Relaxed structures from a DFT study of Sn on In's site at the In core of the 90° Shockley partial in InP (F-43m)

They can include metastable forms and reference structures, such as a clean host or a free molecule. Learned potentials proposed many of the starting structures, and made any amorphous part.

The defect in the dipole's cell (In287P288Sn, charge +1), relaxed in r2SCAN:
576
Lattice="20.4103 -20.5032 0.021 22.9027 20.5032 -0.0398 0 0 16.707" pbc="T T T"
P 11.418 -10.669 0.02
P 21.139 -7.263 0.001
P 28.304 -7.266 0
In 8.95 -6.373 0.012
In 23.549 -6.401 -0.001
In 30.703 -6.434 0.022
P 30.783 -3.867 0.008
P 37.693 -3.93 -0.002
P 8.846 -3.815 0.011
P 23.698 -3.839 -0.006
In 3.961 -2.98 0.005
In 18.937 -2.993 -0.005
P 19.375 -0.457 -0.009
In 1.107 0.428 0.001
In 8.192 0.41 0.032
P 36.879 2.936 -0.009
P 22.079 2.991 -0.012
In 17.407 3.891 -0.003
In 24.498 3.868 -0.014
P 17.433 6.431 0.004
P 24.602 6.422 -0.007
P 31.885 6.36 0.038
In 19.831 7.277 -0.005
In 27.024 7.267 -0.001
In 34.309 7.25 -0.008
P 12.65 9.79 -0.015
P 19.839 9.827 0.003
P 27.055 9.828 -0.007
In 15.043 10.627 0.031
In 22.236 10.691 -0.01
In 29.474 10.684 0.006
P 22.182 13.248 -0.016
P 29.44 13.247 -0.016
In 17.392 14.025 -0.005
In 24.586 14.103 -0.023
In 19.638 17.493 -0.033
P 3.533 -0.442 0.066
In 31.87 3.781 0.112
P 15.006 13.174 0.087
Sn 14.505 0.598 0.191
In 33.185 -3.088 0.287
P 33.933 -0.617 0.901
In 11.902 0.6 1.552
P 36.006 -0.629 1.742
P 12.745 -3.727 1.924
In 12.67 -6.313 2.027
In 15.263 -2.94 2.049
P 30.052 -0.5 2.005
In 25.394 0.446 1.99
In 40.847 0.449 2.038
P 11.431 3.065 2.002
In 6.753 3.898 2.031
In 9.06 7.284 2.029
In 23.224 17.511 2.048
P 22.841 20.057 2.045
P 17.625 -17.506 2.087
In 20.035 -16.646 2.093
P 19.913 -14.092 2.091
P 27.081 -14.06 2.065
In 15.032 -13.267 2.096
In 22.319 -13.24 2.09
P 15.037 -10.686 2.091
P 22.286 -10.683 2.087
P 29.449 -10.68 2.076
In 31.859 -9.9 2.088
In 10.215 -9.767 2.114
In 17.464 -9.825 2.094
In 24.685 -9.822 2.087
P 31.846 -7.363 2.092
P 17.519 -7.255 2.098
P 24.722 -7.267 2.085
P 10.229 -7.179 2.1
In 19.948 -6.408 2.091
In 27.121 -6.424 2.084
P 27.228 -3.865 2.075
P 5.221 -3.817 2.105
P 20.103 -3.845 2.095
In 36.515 -3.142 2.101
In 22.529 -2.97 2.078
In 29.624 -3.041 2.093
In 7.641 -2.917 2.137
P 15.893 -0.415 2.082
P 22.95 -0.429 2.058
In 4.783 0.431 2.129
In 18.296 0.447 2.091
P 4.393 2.977 2.069
P 18.519 2.994 2.092
P 25.713 2.993 2.062
In 35.547 3.72 2.078
In 28.169 3.825 2.071
In 13.8 3.947 2.069
In 20.919 3.863 2.083
P 35.509 6.318 2.067
P 21.008 6.416 2.085
P 28.246 6.392 2.081
P 13.846 6.472 2.076
In 30.679 7.239 2.131
In 16.251 7.267 2.096
In 23.411 7.284 2.083
P 16.246 9.808 2.114
P 23.438 9.841 2.081
P 30.706 9.821 2.095
In 18.638 10.663 2.093
In 25.849 10.699 2.08
P 18.586 13.214 2.093
P 25.812 13.26 2.07
In 20.971 14.086 2.075
In 28.227 14.126 2.075
P 20.837 16.642 2.056
In 34.226 -6.54 2.222
P 7.244 -0.377 2.247
P 33.036 2.883 2.25
P 34.166 -4.002 2.409
In 32.355 0.415 2.651
P 12.345 -0.44 3.864
In 28.833 0.428 4.037
In 37.085 0.427 3.991
P 13.862 -7.182 4.149
In 11.63 -2.915 4.086
P 26.447 -0.44 4.129
P 39.565 -0.438 4.055
In 1.134 0.435 4.149
P 14.937 2.985 4.132
P 36.851 2.971 4.148
P 7.879 3.103 4.14
In 39.29 3.84 4.129
In 10.263 3.944 4.127
P 10.259 6.481 4.115
P 24.437 16.649 4.14
In 19.638 17.526 4.132
P 21.228 -17.517 4.179
In 23.627 -16.659 4.182
P 16.277 -14.103 4.178
P 23.506 -14.106 4.178
In 18.698 -13.245 4.178
In 25.9 -13.25 4.172
P 11.422 -10.679 4.193
P 18.677 -10.684 4.177
P 25.854 -10.699 4.173
In 28.25 -9.872 4.169
In 13.836 -9.769 4.17
In 21.092 -9.832 4.175
P 21.141 -7.272 4.174
P 28.249 -7.331 4.174
In 30.662 -6.595 4.187
In 16.309 -6.358 4.174
In 23.547 -6.404 4.171
In 9.027 -6.244 4.193
P 30.642 -4.072 4.166
P 37.704 -3.904 4.203
P 16.428 -3.783 4.18
P 23.688 -3.848 4.166
P 9.059 -3.635 4.196
In 3.937 -2.99 4.183
In 18.905 -2.967 4.175
In 26.094 -2.987 4.161
P 3.54 -0.447 4.172
P 19.347 -0.431 4.223
In 14.726 0.426 4.202
In 21.788 0.439 4.17
P 29.36 2.947 4.183
P 22.092 2.988 4.166
In 17.328 3.846 4.174
In 24.512 3.858 4.154
P 17.413 6.398 4.183
P 24.618 6.42 4.163
P 31.882 6.352 4.242
In 34.312 7.236 4.162
In 12.656 7.286 4.169
In 19.811 7.256 4.175
In 27.038 7.281 4.165
P 12.644 9.823 4.172
P 19.83 9.809 4.177
P 27.081 9.85 4.163
In 15.052 10.615 4.211
In 22.226 10.68 4.17
In 29.503 10.731 4.174
P 22.175 13.236 4.163
P 29.507 13.313 4.157
In 17.395 14.044 4.187
In 24.577 14.094 4.156
In 31.854 3.772 4.332
P 15.027 13.152 4.263
In 8.35 0.585 4.383
In 32.927 -3.126 4.489
P 32.253 -0.636 5.128
In 10.839 0.589 5.646
P 30.175 -0.634 5.949
P 36.123 -0.502 6.136
In 40.819 0.434 6.145
In 29.585 -3.128 6.239
In 25.357 0.461 6.243
P 11.44 3.032 6.175
In 13.824 3.866 6.237
In 28.133 3.855 6.243
P 13.839 6.417 6.24
In 9.067 7.276 6.22
P 25.803 13.242 6.242
In 20.973 14.096 6.248
In 28.216 14.103 6.24
P 20.834 16.654 6.224
In 23.222 17.524 6.226
P 22.851 20.074 6.192
P 17.601 -17.516 6.26
In 20.019 -16.659 6.266
P 19.902 -14.101 6.269
P 27.084 -14.066 6.272
In 15.073 -13.221 6.267
In 22.311 -13.25 6.268
P 15.054 -10.654 6.255
P 22.277 -10.691 6.267
P 29.452 -10.683 6.258
In 31.856 -9.88 6.287
In 10.218 -9.77 6.28
In 17.478 -9.808 6.26
In 24.676 -9.83 6.259
P 24.707 -7.276 6.263
P 31.846 -7.341 6.298
P 10.231 -7.181 6.277
P 17.526 -7.244 6.251
In 27.11 -6.452 6.265
In 19.954 -6.403 6.259
In 12.669 -6.305 6.262
P 27.191 -3.898 6.261
P 5.2 -3.846 6.261
P 20.104 -3.846 6.254
P 12.74 -3.716 6.267
In 22.53 -2.976 6.256
In 36.507 -3.05 6.275
In 7.608 -2.924 6.266
In 15.245 -2.915 6.299
P 6.992 -0.435 6.315
P 22.947 -0.436 6.256
In 4.621 0.426 6.296
In 18.127 0.437 6.309
P 4.383 2.983 6.255
P 18.493 2.979 6.26
P 25.693 3.004 6.253
In 20.9 3.845 6.251
In 35.64 3.845 6.278
In 6.755 3.888 6.256
P 21.004 6.404 6.259
P 28.235 6.415 6.261
P 35.558 6.405 6.253
In 16.234 7.252 6.274
In 23.409 7.27 6.251
In 30.666 7.266 6.306
P 16.244 9.798 6.297
P 23.436 9.829 6.255
P 30.702 9.839 6.269
In 18.637 10.651 6.266
In 25.847 10.683 6.252
P 18.594 13.201 6.265
In 34.237 -6.531 6.367
P 15.665 -0.377 6.413
P 33.221 2.94 6.431
P 34.191 -3.987 6.485
In 33.845 0.464 6.822
P 10.577 -0.439 8.02
In 29.129 0.435 8.19
In 37.361 0.404 8.169
In 25.895 -13.202 8.345
P 25.875 -10.654 8.348
In 28.279 -9.822 8.344
P 13.894 -7.229 8.326
In 16.333 -6.394 8.349
P 16.482 -3.837 8.345
P 23.693 -3.837 8.348
In 18.929 -2.986 8.35
In 26.101 -2.961 8.342
In 11.266 -2.909 8.258
P 19.365 -0.452 8.345
P 39.748 -0.453 8.279
P 26.639 -0.432 8.258
In 21.77 0.443 8.329
P 36.88 2.936 8.345
P 7.935 2.98 8.32
P 22.078 2.991 8.343
P 29.393 2.976 8.31
P 15.012 3.104 8.339
In 10.292 3.892 8.273
In 24.495 3.868 8.34
In 39.294 3.854 8.323
P 10.258 6.438 8.299
P 24.603 6.422 8.347
In 12.656 7.251 8.328
In 19.838 7.287 8.349
In 34.308 7.251 8.345
P 12.65 9.79 8.34
P 27.055 9.827 8.347
In 22.24 10.696 8.343
P 29.44 13.247 8.337
P 22.184 13.252 8.337
In 17.393 14.027 8.349
In 24.588 14.106 8.331
P 24.455 16.662 8.313
In 19.639 17.494 8.321
P 21.219 -17.52 8.355
In 23.615 -16.657 8.36
P 16.281 -14.089 8.36
P 23.512 -14.098 8.355
In 18.7 -13.233 8.359
P 11.418 -10.668 8.374
P 18.673 -10.669 8.356
In 13.843 -9.801 8.35
In 21.09 -9.821 8.354
P 21.135 -7.259 8.354
P 28.305 -7.268 8.353
In 8.95 -6.37 8.368
In 23.546 -6.399 8.352
In 30.705 -6.436 8.376
P 30.783 -3.869 8.362
P 37.693 -3.929 8.352
P 8.851 -3.814 8.366
In 3.962 -2.979 8.358
P 3.534 -0.441 8.418
In 1.108 0.429 8.354
In 8.187 0.407 8.385
In 17.385 3.907 8.35
P 17.446 6.447 8.358
P 31.885 6.36 8.391
In 27.024 7.267 8.352
P 19.844 9.835 8.356
In 15.043 10.629 8.385
In 29.474 10.684 8.36
P 15.007 13.176 8.441
In 31.869 3.781 8.465
In 33.186 -3.089 8.641
In 14.55 0.594 8.554
P 33.934 -0.617 9.255
In 12.055 0.592 9.807
P 36.006 -0.629 10.095
P 12.751 -3.72 10.278
In 25.389 0.447 10.344
P 17.626 -17.505 10.441
In 20.036 -16.646 10.446
P 19.913 -14.091 10.444
P 27.085 -14.062 10.419
In 15.031 -13.265 10.45
In 22.32 -13.24 10.442
P 15.037 -10.684 10.444
P 22.286 -10.683 10.439
P 29.451 -10.682 10.429
In 31.861 -9.903 10.443
In 17.463 -9.819 10.448
In 24.685 -9.822 10.439
P 31.847 -7.365 10.447
P 24.721 -7.266 10.437
In 19.943 -6.404 10.445
In 27.121 -6.424 10.436
In 12.67 -6.301 10.38
P 27.227 -3.865 10.427
In 22.524 -2.968 10.433
In 29.624 -3.042 10.446
In 15.274 -2.928 10.412
P 30.052 -0.5 10.357
P 22.945 -0.427 10.411
In 40.849 0.449 10.392
P 4.393 2.977 10.422
P 11.429 3.034 10.362
P 18.514 2.984 10.435
P 25.712 2.993 10.415
In 35.547 3.721 10.432
In 28.168 3.825 10.425
In 6.754 3.896 10.381
In 13.787 3.944 10.396
In 20.908 3.859 10.435
P 35.509 6.318 10.421
P 21.01 6.413 10.438
P 28.245 6.392 10.434
P 13.845 6.475 10.435
In 9.066 7.281 10.379
In 16.248 7.268 10.445
In 23.411 7.283 10.437
P 23.439 9.841 10.435
P 30.707 9.821 10.448
In 18.638 10.665 10.446
In 25.849 10.699 10.434
P 18.586 13.216 10.447
P 25.812 13.26 10.424
In 20.972 14.087 10.428
In 28.227 14.126 10.428
P 20.838 16.643 10.41
In 23.225 17.512 10.401
P 22.844 20.059 10.399
In 10.216 -9.765 10.467
P 10.231 -7.178 10.454
P 17.514 -7.249 10.454
P 5.221 -3.817 10.458
P 20.096 -3.841 10.451
In 36.515 -3.142 10.455
In 7.643 -2.918 10.49
P 15.91 -0.442 10.482
In 4.783 0.431 10.482
In 18.282 0.43 10.459
In 30.679 7.239 10.484
P 16.247 9.81 10.468
In 34.226 -6.54 10.576
P 7.239 -0.379 10.602
P 33.036 2.883 10.603
P 34.167 -4.002 10.763
In 32.354 0.415 11.003
P 12.319 -0.424 12.203
In 37.086 0.427 12.345
In 11.634 -2.892 12.435
P 39.565 -0.438 12.408
In 28.833 0.428 12.389
P 21.229 -17.518 12.533
In 23.628 -16.66 12.535
P 16.277 -14.103 12.531
P 23.507 -14.106 12.531
In 25.9 -13.251 12.523
In 18.698 -13.245 12.53
P 11.422 -10.68 12.546
P 18.677 -10.684 12.529
P 25.854 -10.699 12.526
In 28.25 -9.873 12.52
In 13.835 -9.769 12.523
In 21.092 -9.831 12.528
P 21.141 -7.272 12.526
P 28.249 -7.331 12.526
P 13.861 -7.182 12.502
In 30.662 -6.595 12.54
In 16.308 -6.359 12.539
In 23.546 -6.404 12.523
In 9.028 -6.242 12.544
P 30.642 -4.071 12.519
P 23.688 -3.847 12.518
P 9.063 -3.634 12.549
In 3.937 -2.99 12.535
In 18.9 -2.966 12.533
In 26.093 -2.987 12.513
P 3.544 -0.446 12.53
P 26.447 -0.44 12.481
In 1.137 0.435 12.504
In 14.702 0.412 12.544
In 21.796 0.439 12.531
P 29.36 2.947 12.535
P 14.931 2.975 12.472
P 22.092 2.989 12.517
P 36.851 2.971 12.501
P 7.877 3.104 12.493
In 17.319 3.84 12.508
In 39.29 3.84 12.482
In 10.264 3.943 12.454
In 24.512 3.859 12.507
P 17.412 6.394 12.531
P 24.618 6.421 12.518
P 10.258 6.481 12.471
In 34.312 7.236 12.516
In 12.656 7.283 12.523
In 19.809 7.254 12.523
In 27.038 7.282 12.519
P 12.644 9.821 12.53
P 19.83 9.808 12.529
P 27.081 9.85 12.517
In 22.225 10.679 12.523
In 29.503 10.731 12.527
P 22.175 13.236 12.516
P 29.508 13.313 12.51
In 17.395 14.043 12.541
In 24.577 14.094 12.509
P 24.437 16.649 12.494
In 19.638 17.526 12.486
P 37.704 -3.905 12.557
P 16.425 -3.787 12.551
P 19.358 -0.433 12.589
P 31.882 6.351 12.596
In 15.052 10.614 12.564
P 15.027 13.152 12.618
In 8.345 0.586 12.733
In 31.854 3.772 12.685
In 32.928 -3.126 12.842
P 32.254 -0.636 13.48
In 10.837 0.597 13.983
P 30.175 -0.633 14.301
P 36.123 -0.503 14.489
In 40.819 0.434 14.499
P 11.429 3.036 14.524
P 22.851 20.073 14.546
P 17.601 -17.517 14.614
In 20.019 -16.66 14.619
P 19.902 -14.102 14.622
P 27.082 -14.066 14.626
In 22.311 -13.251 14.62
In 15.073 -13.223 14.62
P 15.054 -10.655 14.607
P 22.278 -10.692 14.619
P 29.45 -10.679 14.612
In 31.854 -9.879 14.641
In 10.218 -9.771 14.633
In 17.48 -9.814 14.616
In 24.676 -9.831 14.611
P 17.53 -7.251 14.609
P 24.708 -7.277 14.615
P 10.229 -7.183 14.629
In 27.11 -6.452 14.617
In 19.956 -6.407 14.614
In 12.668 -6.311 14.614
P 27.191 -3.898 14.614
P 5.198 -3.847 14.614
P 20.108 -3.849 14.607
P 12.73 -3.721 14.62
In 29.585 -3.128 14.592
In 36.507 -3.05 14.628
In 22.534 -2.978 14.61
In 7.607 -2.929 14.611
P 22.958 -0.439 14.613
In 25.365 0.461 14.598
P 4.383 2.982 14.61
P 18.493 2.987 14.602
P 25.695 3.004 14.606
In 20.906 3.848 14.601
In 35.64 3.844 14.631
In 6.754 3.889 14.607
In 13.811 3.856 14.559
In 28.135 3.856 14.597
P 13.842 6.405 14.599
P 21.002 6.405 14.611
P 28.235 6.415 14.615
P 35.558 6.404 14.606
In 16.235 7.247 14.62
In 9.063 7.279 14.569
In 23.408 7.27 14.605
P 23.434 9.828 14.608
P 30.702 9.839 14.622
In 18.636 10.648 14.618
In 25.846 10.683 14.605
P 18.593 13.198 14.619
P 25.802 13.242 14.596
In 20.972 14.094 14.601
In 28.216 14.102 14.592
P 20.834 16.653 14.578
In 23.222 17.523 14.579
P 31.846 -7.339 14.652
In 34.237 -6.53 14.721
In 15.229 -2.932 14.666
P 6.998 -0.438 14.674
In 4.625 0.425 14.655
In 18.151 0.449 14.668
In 30.666 7.266 14.659
P 16.243 9.793 14.651
P 34.19 -3.987 14.838
P 15.663 -0.368 14.791
P 33.22 2.94 14.784
In 33.845 0.463 15.175
P 10.6 -0.44 16.375
In 29.133 0.435 16.544
In 37.361 0.403 16.522
In 11.262 -2.925 16.613
P 39.747 -0.454 16.632
P 26.645 -0.433 16.613
In 10.282 3.907 16.609
P 21.219 -17.52 16.709
In 23.615 -16.657 16.714
P 16.281 -14.09 16.713
P 23.51 -14.098 16.709
In 18.701 -13.237 16.712
In 25.892 -13.202 16.698
P 18.675 -10.674 16.71
P 25.873 -10.653 16.702
In 13.844 -9.805 16.703
In 21.091 -9.825 16.708
In 28.276 -9.82 16.698
P 13.895 -7.232 16.678
In 16.335 -6.402 16.703
P 16.486 -3.841 16.701
In 26.105 -2.961 16.695
In 21.783 0.443 16.682
P 7.933 2.982 16.675
P 29.395 2.976 16.664
P 15.006 3.085 16.693
In 39.293 3.853 16.676
P 10.253 6.447 16.653
In 12.654 7.252 16.677
P 24.453 16.66 16.667
